Calculated properties

Within RPBE//r2SCAN+rVV10, the etch step *IrF4 + *F → IrF5(g) (the Ir is an adatom, and takes F from the terrace) on Ir(111) with 3.9 F/nm² on the terrace (simulation cell with a 1.02 nm² cross-section parallel to the surface) (remark: not checked against measurements) is found to have an activation energy E_a of 0.62 eV and an activation energy of the reverse reaction, measured from the adsorbed products of 0.43 eV.

The ligand transfer F* + AlCl(CH3)2 → CH3* + AlFCl(CH3), which hands CH3 to a top Si atom (originally bonded to 3 O and 1 F) on amorphous SiO2 (4.1 F nm⁻²) (simulation cell with a 1.45 nm² cross-section parallel to the surface) was studied in RPBE//r2SCAN+rVV10 (remark: r2SCAN+rVV10 missed its lab check on barriers; a higher saddle may lie on the way; one patch of a glass that a learned potential made), where its activation barrier relative to the adsorbed state equals 1.18 eV, its energy of the TS referenced to the separated reactants equals 1.32 eV, its activation energy of the reverse reaction, measured from the adsorbed products equals 1.64 eV and its E_a,overall (largest rise from any state to a later one, incl. desorption) equals 1.32 eV.

Within ωB97M-V//r2SCAN+rVV10, the reaction SiH4(g) + H* → SiH3* + H2(g) (exchange with a surface group; the molecule's Si atom gives one of its own H atoms to the leaving group, and takes the surface's) at a surface Si atom on H-covered pseudomorphic Si0.5Ge0.5(001)-2×1 with the in-plane lattice of Si, film strain −2.0% (cell cross-section 2.36 nm² parallel to the surface) (remark: not checked against measurements; one random arrangement of the alloy) is found to have an activation barrier relative to the adsorbed state of 2.55 eV, an apparent barrier referenced to separated reactants of 2.28 eV, a reverse reaction barrier relative to the adsorbed product state of 2.43 eV and an E_a,overall incl. desorption (largest energy increase from any state to a later one) of 2.55 eV.

The reaction Si-CH3 + HF → Si-F + CH4 of one molecule with one Si-CH3 bond in organosilicate glass (SiCOH) with CH3/Si = 2/3 (Si27C18O45H54 model) (at the bond giving the lowest saddle point located) was studied in PBE0-D3(BJ) on r2SCAN+rVV10 geometries (remark: barely checked against measurements; the glass is a bond-switching model; probably about 0.2 eV too low, to judge by coupled cluster on molecules), where its activation energy relative to the molecule's lowest-energy state next to the bond equals 1.81 eV.